Simulation summary

gaseous Si(O)H⁻, singlet, anion of: hydridooxosilicon by ωB97X-D3(BJ) -> d(Si–O) 1.563 angstrom, d(Si–H) 1.616 angstrom, ∠H–Si–O 106 °
aqueous-phase [Fe(OH)(H2O)5]+, six-coordinate octahedral, quintet spin state by ωB97M-V/SMD//B3LYP-D4 with no outer waters -> HOMO energy -8.323 eV, lowest unoccupied MO energy (orbital may be spatially diffuse) 0.416 eV, solvation energy ΔE_solv in implicit solvent -369.3 kJ/mol, dipole moment (origin at the center of mass) 8.27 D
alpha-quartz silicon(IV) oxide in P3221, No. 154, defect pair of a germanium-for-silicon substitution and an arsenic-for-silicon substitution, charge 0, spin 1/2, about C1 symmetry, nucleus: O with 1 Ge at 1.75 Å and 1 As at 1.86 Å, 1.86 Å from the atom with the most spin by r2SCAN on HSE06 geometries (remark: this charge is never the stable one) -> oxygen-17 quadrupole coupling constant (QCC) 6.72 MHz, ∫(ρ↑ − ρ↓) dV over the atom's Voronoi cell 0.289 electrons
amorphous In-Zn oxide (In:Zn = 1:2), O atom (neighbours Zn at 1.97 Å (which has 4 O), Zn at 2.03 Å (5 O), In at 2.18 Å (5 O), In at 2.26 Å (6 O); 2.44 Å from the defect) at interstitial H (charge 0; as H on metal; nearest metals Zn at 1.7 Å, Zn at 1.8 Å, In at 2.3 Å, In at 2.7 Å and Zn at 3.5 Å) by LAK on r2SCAN geometries (remark: a learned potential made the glass; this form is never the stable one in HSE06) -> ¹⁷O a_iso -29.6 MHz, ¹⁷O hyperfine principal value (smallest in magnitude) -16.8 MHz, ¹⁷O HFC tensor principal value of intermediate magnitude -16.9 MHz, largest-magnitude ¹⁷O A-tensor principal component -55.1 MHz
Sr-doped polar orthorhombic ZrO2 (Pca2₁) with Sr on 3.12% of cation sites and charge-compensating vacancies on 1.56% of O sites, at zero stress, single quasirandom Zr31SrO63 supercell without domain walls, tensor axes: 1 long axis, 3 along P (P = 0 in fluorite) by GGA-PBEsol (remark: not checked against measurements) -> piezoelectric modulus e33 -1.49 C/m², piezoelectric modulus e31 -1.38 C/m², piezoelectric modulus e32 -1.85 C/m², piezoelectric modulus e15 -0.24 C/m², piezoelectric modulus e24 0.70 C/m²
an adatom of O on free-standing monolayer InSe by dielectric-dependent range-separated hybrid r2SCAN -> favoured charge state q for E_F in the middle of the gap 0.00 e, only stable defect charge 0.00 e
cleavage of SiFCH3* into CH3* and SiF* on MnP-type RhSi(011) terminated by Si (axis convention b < a < c) by optB88-vdW//rev-vdW-DF2 (remark: the same calculation in rev-vdW-DF2 missed its lab check) -> E_TS − E_IS, with the adsorbed reactant as initial state 0.95 eV
β-phase Si3N4 (0001) surface with areal densities of 6.0 NH2/nm² and 6.0 NH/nm², band of the rock of NH2 bonded to Si (the higher in wavenumber of 2 such; 5 modes per cell) at the reacting site after the step N-MoF5* + N2H4 → N-MoF4(NHNH2)* + HF (earlier: MoF6 binds at N-H and loses F as HF; one surface proton had also moved), 1.5 nm² supercell by rev-vdW-DF2 (remark: not checked against measurements; the product may have lower forms; less sure, as it couples to atoms that were held) -> surface-normal component of the infrared intensity per cell 13 km/mol
amorphous In-Ga-Zn oxide (In:Ga:Zn = 5:1:6), Zn atom (bonded to 5 O; 3.97 Å from the defect) at an O vacancy holding two H (charge 0; as two H on metals; the missing O was bonded to 1 In and 3 Zn; nearest metals Zn at 1.9 Å, Zn at 1.9 Å, In at 2.1 Å, Zn at 2.2 Å and In at 3.6 Å) by LAK on r2SCAN geometries (remark: such values missed their lab check; a learned potential made the glass) -> zinc-67 quadrupolar coupling C_Q 21.8 MHz
alpha-Al2O3 in R-3c, interstitial C, net spin 1 μB at charge -1 and 0 μB at charge -2 by HSE06 (remark: such energies were too low in their lab check) -> vertical photoluminescence energy for electron capture at charge -1 0.65 eV, vertical photoionisation energy for electron release from charge state -2 4.33 eV, E_em for hole capture at q = -2 (vertical, if radiative) 3.79 eV, vertical absorption energy for exciting a valence band electron to the defect at charge -1 7.46 eV
gas-phase dissociation C3H8 → iPr + H, parent molecule: propane by CCSD(T)//ωB97X-D3(BJ) (remark: not checked against measurements) -> BDE(0 K) 4.16 eV
the gas-phase dissociation Si(NMe2)2(OH)⁻ → Si(NMe2)2 + OH⁻ by ωB97M-V//ωB97X-D3(BJ) (remark: not checked against measurements) -> dissociation energy D_0 2.82 eV
neutral Ni atom interacting with a neutral Ba atom in vacuum, lowest of the calculated electronic states by scalar-relativistic r2SCAN -> E(HOMO) at a distance of 1.3 Å -3.14 eV, E(HOMO) at a distance of 1.4 Å -3.11 eV, E(HOMO) at a distance of 1.5 Å -3.10 eV, E(HOMO) at a distance of 1.6 Å -3.11 eV, E(HOMO) at a distance of 1.8 Å -3.18 eV, E(HOMO) at a distance of 2 Å -3.28 eV
ruthenium monoaluminide in Pm-3m, No. 221, Ag solute, chemical potentials bounded by the elemental phases or spontaneous vacancy formation, competing compounds not considered by r²SCAN (remark: this method missed its lab check; this route is in doubt) -> equilibrium activation energy Q for diffusion via Ru vacancies in the Ru-rich limit, measured from its lowest-energy site 3.90 eV, equilibrium E_a for Al-vacancy-assisted diffusion from the ground-state site, Ru-rich 6.88 eV, equilibrium E_a for Ru-vacancy-assisted diffusion from the ground-state site, Al-rich 2.48 eV, equilibrium activation energy Q for diffusion via Al vacancies in the Al-rich limit, measured from its lowest-energy site 11.14 eV
niobium subnitride in P-31m, No. 162, silicon-for-niobium substitution by r²SCAN (remark: not checked against measurements) -> dissolution energy of Si with elemental bulk Si and Nb as reference states 2.81 eV
Mo(CO)4* → Mo(CO)3* + CO* on Si-terminated Mo3Si(110) by harmonic transition-state theory on RPBE//rev-vdW-DF2 (remark: no saddle, as the path falls straight to the products) -> log10 k_f(200 °C) in s⁻¹ 6.5, log10 k_f(300 °C) in s⁻¹ 7.5, log10 k_f(400 °C) in s⁻¹ 8.2, log10(k_rev/s⁻¹) at 300 °C, per site at unit coverages 1.4